Q: What does HSE06 on r2SCAN geometries give for interstitial C at the threading screw (c-type) dislocation in AlN (P63mc) (Burgers vector [0001], line along [0001], lowest core structure found, one defect per 10.0 Å of line) (remark: the same calculation in r2SCAN missed its lab check in Si; the core shifts or is rebuilt, so it depends on the defects' spacing)?
A: The binding energy to the dislocation in charge state 0 (positive = attractive) is 6.07 eV, the binding energy to the dislocation in charge state +2 (positive = attractive) is 6.20 eV, the binding energy to the dislocation in charge state +1 (positive = attractive) is 6.00 eV and the binding energy to the dislocation in charge state -2 (positive = attractive) is 6.70 eV.

Q: What does PBEsol on HSE06 geometries give for Hg on Si's site in beta-Si3N4 (P63/m) (charge -3, spin 1/2, about Cs symmetry, nucleus: N with 3 Si at 1.74 to 1.75 Å, 3.33 Å from the atom with the most spin, mean of 2 alike) (remark: this charge is never the stable one)?
A: The ¹⁴N isotropic hyperfine coupling constant is 3.11 MHz, the dipolar hyperfine coupling T of ¹⁴N (A∥ = A_iso + 2T) is 0.87 MHz, the e²Qq/h (¹⁴N) is -2.26 MHz and the spin density integrated over the atom's Voronoi cell is 0.027 electrons.